Calculated properties

A (001) slab of orthorhombic LaAuZn₂ [No. 63] (10.1 Å film) was studied in DFT (r2SCAN), where its surface energy equals 1.10 J/m².
Within PBEsol+DMFT, trigonal InFe₂Co₉N₃ [No. 164] is found to have a largest lasting moment of a d shell in the paramagnet of 2.891 μB and a largest instantaneous moment of a d shell of 3.005 μB.
C substituting for N (site 2 of 3) in In6N3PAs2 [Cm] (1 in 9) was studied in hybrid DFT (HSE06), where its calculated gap between filled and empty levels equals 0.000 eV.
The (100) surface of Mn2Hg5 [P4/mbm] (9.7 Å film) was studied in DFT-LDA, where its density of states within about 0.2 eV of the Fermi level equals 0.639 states/eV per atom, its spin polarisation near the Fermi level equals -61.43 % and its largest spin moment on one atom equals 4.026 μB.
The (111) surface of Mn2Rh6B [Fm-3m] (17.9 Å film) was studied in DFT (r2SCAN), where its work function equals 4.73 eV.
Within DFT (r2SCAN), a neutral Cu vacancy (VCu) in tetragonal ScCu₄ZnAl₂ [No. 123] (32-atom cell) is found to have a density of states within about 0.4 eV of the Fermi level of 0.348 states/eV per atom.
A (110) slab of tetragonal Mg₄ScZn₅ [No. 123] (9.2 Å film) was studied in hybrid DFT (HSE06), where its density of states within about 0.2 eV of the Fermi level equals 0.342 states/eV per atom.
Within hybrid DFT (HSE06), a neutral H interstitial in KCuF3 [Pm-3m] (40-atom cell, from the pure elements) (remark: doubtful: it includes the strain energy of another functional's geometry) is found to have a formation energy of 2.01 eV.
Within vdW-DF3-opt2, a (112̄0) slab of hexagonal Nb₄AlGeC₂ [No. 187] (7.9 Å film) is found to have a work function of 4.14 eV.
monoclinic Al₆As₅P [No. 8] was studied in DFT-LDA, where its calculated band gap equals 1.31 eV.
Within DFT (r2SCAN), Si substituting for Ga in CsGaSe2 [C2/c] (1 in 8) is found to have a calculated widest gap near the Fermi level of 2.490 eV and a calculated gap between filled and empty levels of 0.000 eV.
Within PET-OMAD-S (machine-learned potential), a neutral Au vacancy (VAu) in trigonal Ca₃Au₂AgIn₃ [No. 157] (27-atom cell, from the pure elements) is found to have a formation energy of 1.47 eV.